## TiWO5 [P-1]
r2SCAN+U, of the electrons alone, at long wavelengths results
n_max − n_min: 0.234
optical index n: 2.433

## TaB2 [R-3m]
DFT (PBEsol) results
calculated density: 11.88 g/cm^3
density of states at the Fermi level: 0.20 per eV per atom
lab value: TaB2 (P6/mmm): density = 12.6 g/cm³ (298 K)

## ErLuTe2 [R-3m]
DFT (r2SCAN) results
calculated density: 8.92 g/cm^3
energy relative to competing phases: 72 meV atom⁻¹
density of states at the Fermi level: 0.55 per eV per atom

## Al2SeS2 [P3m1]
r2SCAN+rVV10 results
B_0: 44 GPa

## Ti2V3O10 [Pmn21]
HSEsol, of the electrons alone, at long wavelengths results
optical index n: 2.589
n_max − n_min: 0.075

## half-Heusler LuNiSb [F-43m]
AMSET without the carriers' screening of phonons (r2SCAN's bands fitted to HSE06's, with spin-orbit coupling) results
fraction of hole scattering due to polar phonons in the pure crystal at 300 K: 91 %
p-type power factor anisotropy at 300 K (AMSET, best-axis peak over worst-axis value at the same doping): 1.0
p-type PF_max (AMSET, best axis, 300 K): 28.7 μW/(cm K²)
p-type conductivity at p = 10¹⁹ cm⁻³ and 300 K (AMSET): 440 S/cm
μ_h (p = 10¹⁹ cm⁻³, 300 K, AMSET): 275 cm²/Vs

## C49 hafnium disilicide(010) surface [Cmcm]
DFT (r2SCAN) results
electron work function: 4.25 eV
lab value: HfSi2 (Cmcm): work function = 4.51 eV (298 K)

## Zn4(NH2)4ClF3 [Cm]
DFT (r2SCAN) results
formation energy per atom: -0.94 eV per atom

## ordered In0.2Al0.8Sb [I-4], carriers: electrons
a thermal average over PBEsol's bands (fitted to HSE06's, with spin-orbit coupling) results
electron conductivity mass m*_c from the HSE06 band structure: 0.294 m_0

## Zn2W3O8 [P213]
r2SCAN+U results
calculated density: 8.95 g/cm^3
energy relative to competing phases: 171 meV atom⁻¹

## Li2MgSiTe4 [I-4]
DFT (r2SCAN) results
static k value: 7.7

## Sr2Ir3O8 [C2/m]
hybrid DFT (HSE06) results
computed energy band gap: 1.43 eV

## Si3Te2O12(10-14) surface [R-3]
DFT (r2SCAN) results
surface formation energy: 1.36 J/m^2

## LiThAgAs2 [P3m1]
HSEsol results
remark: without LO-TO splitting
highest optical phonon frequency at Γ: 355 cm⁻¹

## ordered TaFe2Ga0.5Al0.5 [P4/mmm], temperature: 300
Boltzmann equation in r2SCAN results
r²SCAN-calculated mean κ_ph at 300 K: 24.3 W/m-K
κ_lat along the lowest-conductivity axis (T = 300 K, BTE, r²SCAN): 24.20 W/m-K
κ_L anisotropy (max/min) at 300 K from the r²SCAN phonon BTE: 1.01
average frequency-normalised phonon linewidth at 300 K (Boltzmann transport, r2SCAN): 0.33 %
fractional contribution of intermode tunnelling to κ_ph at T = 300 K from the phonon Boltzmann equation in r2SCAN: 0.39 %

## OsAsSe(100) surface [P2_1/c]
r2SCAN+rVV10 results
ionization potential: 5.23 eV

## ordered Hg0.25Cd0.75Se [P6_3mc]
r2SCAN+rVV10 results
largest eigenvalue of κ_lat (r2SCAN, phonon BTE, T = 300 K): 1.34 W/m-K

## ZrSiTe (zirconium silicon telluride) [P4/nmm]
r2SCAN, intrinsic part, bands filled at 300 K results
r2SCAN spin Hall conductivity with spin polarization parallel to the spin current: 4 ħ/e S/cm
spin Hall conductivity σ_SH from the r2SCAN meta-GGA: -187 ħ/e S/cm

## CsCaLaNi6P6 [P4/nmm]
DFT (r2SCAN) results
modulus of rigidity (G): 44 GPa
Young modulus: 111 GPa

## wurtzite BeSe [P63mc]
DFT (r2SCAN) results
B_0: 79 GPa
lab value: BeSe (F-43m): bulk modulus = 92.2 GPa

## Li2Sr2N [R-3m]
vdW-DF3-opt2 results
formation energy per atom: -0.36 eV per atom

## GaSbTe [Pnma]
DFT (r2SCAN) results
calculated density: 5.31 g/cm^3
energy relative to competing phases: -9 meV atom⁻¹
E_coh per atom: 2.86 eV per atom

## CaAs2O6 [P6_3/mcm]
r2SCAN's harmonic phonons results
zero-point renormalization of the band gap at fixed lattice parameters (r2SCAN phonons): -643 meV
vibrational correction to E_g at 300 K and fixed lattice constants from r2SCAN lattice dynamics: -758 meV

## Zn5SeS4 [I-4m2], (101) surface
DFT (r2SCAN) results
surface formation energy: 0.61 J/m^2

## LaZn3AlTi3O12 [R-3]
hybrid DFT (HSE06) results
computed energy band gap: 3.87 eV

## NaFeS2 [Pna2_1]
DFT (r2SCAN) results
calculated density: 2.58 g/cm^3
energy relative to competing phases: -1 meV atom⁻¹
E_coh per atom: 3.82 eV per atom

## CrMn4Cu2Al5Si6 [P4mm], gap: HSE06
Meep, on r2SCAN results
reticle-induced offset in best focus between two pitches: 7.1 nm
image contrast of the mask's dense lines: 91.7 %

## calciborite (calcium metaborate) [Pccn]
r2SCAN, of the electrons alone, at long wavelengths results
n_max − n_min: 0.084
optical index n: 1.661

## ordered Ga0.5Al0.5SiAs [P6_3mc]
hybrid DFT (HSE06) results
HSE06 Fermi surface complexity factor for electrons: 15.2
m_e* (HSE06, heaviest direction): 1.00 m_0
assured electron complexity factor (HSE06): 15.2
assured DOS mass m_d* for electrons from HSE06: 2.29 m_0
limited electron m*_DOS (HSE06): 2.29 m_0

## LiBO2 (lithium metaborate) [R-3m]
HSE06, on the structure from r2SCAN results
ε_∞ (HSE06): 2.38

## CrSiP2ON5 [Cm], temperature: 300, grain: 20
DFT (r2SCAN) results
remark: without scattering by spins
largest eigenvalue of κ_lat (r2SCAN, phonon BTE, T = 300 K): 84.58 W/m-K
isotopically pure average lattice thermal conductivity at 300 K (r2SCAN, BTE): 59.03 W/m-K
κ_lat along the a axis at 300 K from the phonon Boltzmann equation in r2SCAN: 33.33 W/m-K
lattice thermal conductivity along the b axis at 300 K (BTE, r2SCAN): 84.58 W/m-K
lattice thermal conductivity κ_L in the c direction at 300 K from the phonon BTE with the r2SCAN functional: 57.64 W/m-K

## RbLuZnF6 [Pnma]
PBE0 results
atomic volume: 16.1 Å³/atom